At the PET-OMAD-S (machine-learned potential) level, As3NZr4 [Pm-3m, cubic] (remark: doubtful: the cell and its end members may not have kept one structure) shows an alloy formation enthalpy from the Fm-3m parent compounds ZrN and ZrAs of 352.1 meV atom⁻¹.
According to DFT-r2SCAN, a neutral gallium vacancy (site 3 of 4) in Al2AsGa2N3 [P1, triclinic] (32-atom supercell) has a mean density of states in a window of roughly ±0.4 eV centred on EF of 0.124 states/eV per atom.
At the r²SCAN+D3(BJ)-ATM level, Br2CY2 [R-3m, rhombohedral] shows a conduction-band effective mass of 0.55 m₀.
At the SevenNet-0 (machine-learned potential) level, BaS2Se2Sr5Te2 [Pm, monoclinic] shows a V/N of 33.5 Å³ per atom.
At the HSEsol level, a gallium substitutional on tin (site 2 of 4) in GeSi7Sn4 [P1, triclinic] (sublattice concentration 1/12) shows a mean density of states in a window of roughly ±0.4 eV centred on EF of 0.047 states/eV per atom.
At the DFT-r2SCAN level, Br6Li2Re [P-31m, trigonal] (remark: not the ground state; doubtful) shows a conduction-band effective mass of 2.30 m₀.
According to DFT-HSE06, Co4MnNi8 [C2/m, monoclinic] has a mean density of states in a window of roughly ±0.4 eV centred on EF of 0.364 states/eV per atom, a degree of spin polarisation around EF of -40.41 % and a highest spin magnetic moment among all atomic sites of 3.833 Bohr magnetons.
According to DFT-PBEsol, Te substituting for S in Y4SnN2S [P-6m2] (1 in 4) has a mean density of states in a window of roughly ±0.4 eV centred on EF of 0.325 states/eV per atom.
According to DFT-r2SCAN, a 2D form of Br6CdMn2 has a highest spin magnetic moment among all atomic sites of 4.503 Bohr magnetons.
According to MACE-MPA-0 (machine-learned potential), the (001) facet of FeZn2 [Cmcm, orthorhombic] (d_slab = 12.6 Å) has a surface energy per unit area of 1.00 J/m².
At the M11 level, Mg3S5Se3Zn5 [P3m1, trigonal] shows a calculated largest energy gap near the Fermi level of 7.455 eV and a calculated electronic gap between occupied and empty levels of 7.455 eV.
According to DFT-HSE06, neutral antisite palladium on the aluminum sublattice in AgAlPdPt [P4mm, tetragonal] (32-atom supercell, elemental reference states) (remark: doubtful: it includes the strain energy of another functional's geometry) has an energy of formation of 2.23 eV.
According to DFT-PBEsol, a lithium substitutional on zinc (8-fold site) in GePd4SnZn2 [P4/mmm, tetragonal] (sublattice concentration 1/8) has a substitution energy E_sub of -0.63 eV.
According to DFT-r2SCAN, Sc6GeTe5 [C2/m] has a ΔHf of -1.31 eV atom⁻¹.
At the HISS level, Zn substituting for Fe in Ba3Fe2InO9 [P-3m1] (1 in 4) shows a mean density of states in a window of roughly ±0.4 eV centred on EF of 0.066 states/eV per atom, a degree of spin polarisation around EF of 33.66 %, a cell spin magnetic moment of 11.06 Bohr magnetons and a highest spin magnetic moment among all atomic sites of 3.496 Bohr magnetons.
At the HSE12s level, the (001) facet of L-FMg2N (d_slab = 7.5 Å) shows a calculated bandgap energy of 2.89 eV.